Crystal & Case & Functional & Remark & Energy of the transition state relative to the neutral site alone and HCl in the gas [eV] \\
\hline
non-defect Si-O bond near the interface of a-SiO$_{2}$ covered by a-HfO$_{2}$ & 1.3 Å into the amorphous SiO2 from interface 1, total charge 0, reaction: among the atoms of Si-O + HCl, a step that breaks Cl-H and forms O-H and Si-Cl & RPBE & one path at one site in one model; a more direct path may be much lower; more than one step, with one saddle converged; not checked against measurements & 4.07 \\